Formula, Case, Method, Remark, Polar displacement of the metals along the armchair axis at s = 0.21 Å [Å], Polar displacement of the metals along the armchair axis at s = 0.43 Å [Å], Polar displacement of the metals along the armchair axis at s = 0.71 Å [Å], Polar displacement of the metals along the armchair axis at s = 1.18 Å [Å], Polar displacement of the metals along the armchair axis at s = 1.52 Å [Å]
an SnS-type monolayer of GeS, "at +2% strain along the zigzag axis with the other axis held, uniform polarization reversal at fixed lattice, s is the path length over all atoms", r²SCAN+rVV10, not checked against measurements, 0.58, 0.45, 0.26, 0.02, 0.00